DFT results

Task: estimate the PBEsol result for CrMn2C [Cmcm].
Answer: lowest Γ-point phonon frequency excluding acoustic modes (imaginary reported as negative) 156.4 cm⁻¹

Task: estimate the rVV10 result for a (100) slab of Ag3PSe4 [Pmn21] (t_film = 11.8 Å).
Answer: CBM depth below vacuum 4.48 eV

Task: estimate the rev-vdW-DF2 result for a (10-10) slab of Mg2Ir3Sb [P-3m1] (t_film = 3.8 Å).
Answer: calculated electronic band gap 0.00 eV

Task: estimate the r2SCAN result for In2Au6SnSb [Pmm2].
Answer: formation energy from the elements -0.13 eV atom⁻¹

Task: estimate the PBEsol result for V_Co[0] in CrCo4 [C2/m] (simulation box of 30 atoms) (remark: doubtful: it relaxed to a cell whose proportions differ from the given one's by over 8%).
Answer: density of states N(E) averaged over approximately EF ± 0.4 eV 1.461 states/eV per atom, spin polarization near the Fermi level -23.48 %, total spin magnetic moment of the cell 19.69 μB and maximum atom-resolved spin moment 1.260 μB

Q: What does PET-OMat-S (machine-learned potential) give for Li5ZnCu [C2] (remark: doubtful: it relaxed to a cell whose proportions differ from the given one's by over 8%)?
A: The V/N is 15.3 Å^3/atom.

Q: What does PBEsol give for a (100) slab of Nb2Cu [P4/nmm] (t_film = 8.1 Å)?
A: The density of states N(E) averaged over approximately EF ± 0.2 eV is 0.852 states/eV per atom.

Q: What does LDA give for V_Pd[0] (site 1 of 5) in HfPd14Ag [P4/mmm] (simulation box of 32 atoms)?
A: The density of states N(E) averaged over approximately EF ± 0.4 eV is 1.114 states/eV per atom.

Task: estimate the PBEsol result for the (100) surface of NbRhNi [Amm2] (17.3 Å film).
Answer: density of states N(E) averaged over approximately EF ± 0.2 eV 0.709 states/eV per atom

Task: estimate the r2SCAN+SOC result for a (100) slab of Sc5GeSe5 [C2/m] (t_film = 17.1 Å) (remark: doubtful: it includes the strain energy of another functional's geometry).
Answer: surface formation energy 1.31 J m-2

Task: estimate the BEEF-vdW result for Zn_Ga (13-fold site) in YRuCo2Ga4 [R-3m] (1 of 16 replaced).
Answer: density of states N(E) averaged over approximately EF ± 0.4 eV 0.627 states/eV per atom

Task: estimate the PBEsol result for Cu substituting for V in Ta2VO6 [P42/mnm] (1 in 4) (remark: not the ground state).
Answer: calculated gap between the highest occupied and lowest unoccupied levels 0.000 eV